{"compound": "orthorhombic SrMgGe", "space_group": "Pnma", "system": "absolute temperature 600 K", "method": "r2SCAN", "lattice thermal conductivity (k_L) [W/m·K]": 1.6, "isotopically pure lattice thermal conductivity [W/m·K]": 1.6, "phonon thermal conductivity κ_ph in grains of size 100 nm [W/m·K]": 1.4, "phonon thermal diffusivity D_ph [mm²/s]": 1.0, "isochoric heat capacity per unit volume [MJ/(m³ K)]": 1.59, "mode-heat-capacity-weighted average anharmonic linewidth as a percentage of frequency": 3.3}
{"compound": "K4CdAs2", "space_group": "R-3m", "system": "at 300 K", "method": "r²SCAN+rVV10", "lattice thermal conductivity (k_L) [W/m·K]": 1.2, "isotopically pure lattice thermal conductivity [W/m·K]": 1.2, "phonon thermal conductivity κ_ph in grains of size 100 nm [W/m·K]": 0.95, "phonon thermal diffusivity D_ph [mm²/s]": 1.2, "isochoric heat capacity per unit volume [MJ/(m³ K)]": 1.07, "mode-heat-capacity-weighted average anharmonic linewidth as a percentage of frequency": 3.6}
{"compound": "tetragonal CaMg6ZnO8", "space_group": "P4/mmm", "system": "absolute temperature 300 K", "method": "r2SCAN", "lattice thermal conductivity (k_L) [W/m·K]": 9.1, "isotopically pure lattice thermal conductivity [W/m·K]": 9.3, "phonon thermal conductivity κ_ph in grains of size 100 nm [W/m·K]": 5.4, "phonon thermal diffusivity D_ph [mm²/s]": 2.8, "isochoric heat capacity per unit volume [MJ/(m³ K)]": 3.22, "mode-heat-capacity-weighted average anharmonic linewidth as a percentage of frequency": 2.7}
{"compound": "orthorhombic Ba2Bi2O7", "space_group": "Imma", "system": "absolute temperature 600 K", "method": "r2SCAN", "lattice contribution to the thermal conductivity parallel to a [W/m·K]": 1.6, "lattice thermal conductivity κ_l in the b direction [W/m·K]": 1.8, "lattice thermal conductivity κ_l in the c direction [W/m·K]": 1.4}